Computed values

When a Zn atom (neighbours O at 1.88, 1.88 and 1.90 Å; nearest metal Zn at 2.80 Å; 1.69 Å from the defect) at an O vacancy with one H 4.0 Å away (charge 0; as H on metal; the missing O was bonded to 1 Ga and 3 Zn; the metals nearest to the vacant site are Zn at 1.6 Å, Zn at 1.7 Å, Zn at 1.8 Å, Zn at 3.5 Å and Zn at 3.5 Å) in amorphous indium gallium zinc oxide with an atomic ratio of In:Ga:Zn = 1:3:6 is calculated with LAK on r²SCAN geometries (remark: not checked against measurements; a learned potential made the glass; the isotropic part lacks core polarization; this form is never the stable one in HSE06), the zinc-67 isotropic hyperfine constant is -20.1 MHz, the principal ⁶⁷Zn hyperfine coupling constant of smallest magnitude is -13.1 MHz, the ⁶⁷Zn hyperfine principal value (intermediate in magnitude) is -22.3 MHz and the largest-magnitude principal component of the zinc-67 hyperfine interaction is -24.8 MHz.
We ran HSE06 on r²SCAN geometries on a Zn atom (neighbours O at 1.92, 1.98, 2.02 and 2.06 Å; nearest metal Zn at 2.70 Å; 7.05 Å from the defect) at an O vacancy holding one H (charge 0; as H on metal; the missing O was bonded to 2 Ga and 1 Zn; nearest metals Ga at 1.9 Å, Ga at 2.1 Å, Zn at 2.5 Å, Zn at 2.8 Å and Zn at 2.8 Å) in amorphous GaZnO_x (Ga/Zn = 1/5) (remark: not checked against measurements; a learned potential made the glass; it may ionize in a larger cell; the isotropic part lacks core polarization; this form is never the stable one in HSE06) and found that its zinc-67 isotropic hyperfine constant is 8.3 MHz, its principal ⁶⁷Zn hyperfine coupling constant of smallest magnitude is 8.1 MHz, its ⁶⁷Zn hyperfine principal value (intermediate in magnitude) is 8.2 MHz and its largest-magnitude principal component of the zinc-67 hyperfine interaction is 8.5 MHz.
We ran r2SCAN on a Zn atom (neighbours O at 1.94, 1.97, 1.97 and 2.34 Å; nearest metal Ga at 2.98 Å; 3.84 Å from the defect) at an O vacancy (charge +1; the missing O was bonded to 2 Ga and 1 Zn; nearest metals Ga at 1.7 Å, Zn at 2.3 Å, Ga at 3.1 Å, Ga at 3.3 Å and Ga at 3.4 Å) in amorphous GaZnO_x (Ga/Zn = 2/1) (remark: not checked against measurements; a learned potential made the glass; it may ionize in a larger cell; the isotropic part lacks core polarization; this form is never the stable one in HSE06) and found that its zinc-67 isotropic hyperfine constant is 23.2 MHz, its principal ⁶⁷Zn hyperfine coupling constant of smallest magnitude is 22.3 MHz, its ⁶⁷Zn hyperfine principal value (intermediate in magnitude) is 23.0 MHz and its largest-magnitude principal component of the zinc-67 hyperfine interaction is 24.3 MHz.
When a Zn atom (neighbours O at 1.88, 2.12 and 2.12 Å; H at 1.57 Å; nearest metal In at 2.83 Å; 1.57 Å from the defect) at an O vacancy holding one H (charge 0; as H on metal; the missing O was bonded to 3 In and 1 Zn; nearest metals In at 1.9 Å, In at 2.4 Å, Zn at 2.5 Å, In at 2.6 Å and Zn at 3.6 Å) in amorphous indium gallium zinc oxide with an atomic ratio of In:Ga:Zn = 4:2:3 is calculated with HSE06 on r²SCAN geometries (remark: not checked against measurements; a learned potential made the glass; it may ionize in a larger cell; the isotropic part lacks core polarization; this form is never the stable one in HSE06), the zinc-67 isotropic hyperfine constant is 49.0 MHz, the principal ⁶⁷Zn hyperfine coupling constant of smallest magnitude is 46.3 MHz, the ⁶⁷Zn hyperfine principal value (intermediate in magnitude) is 47.5 MHz and the largest-magnitude principal component of the zinc-67 hyperfine interaction is 53.2 MHz.
When a Zn atom (neighbours O at 1.92, 1.96 and 2.08 Å; nearest metal Zn at 2.64 Å; 1.59 Å from the defect) with the most spin in its sphere at an O vacancy with one H 3.5 Å away (charge 0; as H on metal; the missing O was bonded to 1 Ga and 3 Zn; the metals nearest to the vacant site are Zn at 1.6 Å, Zn at 2.0 Å, Zn at 2.0 Å, Zn at 2.2 Å and Zn at 3.2 Å) in amorphous indium gallium zinc oxide with an atomic ratio of In:Ga:Zn = 2:1:3 is calculated with LAK on r²SCAN geometries (remark: not checked against measurements; a learned potential made the glass; the isotropic part lacks core polarization; this form is never the stable one in HSE06), the zinc-67 isotropic hyperfine constant is 322 MHz, the principal ⁶⁷Zn hyperfine coupling constant of smallest magnitude is 311 MHz, the ⁶⁷Zn hyperfine principal value (intermediate in magnitude) is 312 MHz and the largest-magnitude principal component of the zinc-67 hyperfine interaction is 344 MHz.